DFT results

crystal, space group, system, functional, remark, binding energy E_b of the defect pair (negative for attraction) [eV]
monoclinic Ca2Mg25Sc18Ru9, No. 6, pair in the far arrangement, PET-OMAD-S (machine-learned potential), -, 0.177
TiSn3SAsSe6, Cm, far pair, DFT-LDA, doubtful: it includes the strain energy of another functional's geometry, -0.138
orthorhombic Ti4Ag2Al9Fe, No. 65, middle one of the dopant pairs, r2SCAN meta-GGA, doubtful, 0.159
tetragonal Tl5HgNb2S8, No. 119, pair in the far arrangement, PET-OMat-S (machine-learned potential), -, 0.158